DFT results

DD-PBE0 run on substitutional fluorine impurity (F_O) in amorphous InGaZnO4, at an O site originally bonded to Ga at 1.89 Å, Zn at 2.02 Å, In at 2.18 Å (remark: a learned potential made the glass; not checked against measurements; one site in one model) finished: reaction energy ΔE for V_O (charge 0) + ½F2 → filled site (charge +1) with E_F at the conduction band minimum (negative if favourable) = -4.81 eV, reaction energy ΔE for V_O (charge +2) + ½F2 → filled site (charge +1) with E_F at the conduction band minimum (negative if favourable) = -5.38 eV